{"compound": "Ga3InN4", "space_group": "Amm2, #38", "system": "biaxial ε∥ = -2%, (001) plane", "method": "GFN1-xTB (tight binding)", "strain energy Es [meV/atom]": 4.472, "mean in-plane stress (negative in compression) [GPa]": -2.648}
{"compound": "TiNi2", "space_group": "Cmcm", "system": "-1% uniaxial strain along [010]", "method": "SevenNet-0 (machine-learned potential)", "strain energy Es [meV/atom]": 0.638, "longitudinal stress in uniaxial tension (+) or compression (−) [GPa]": -1.665}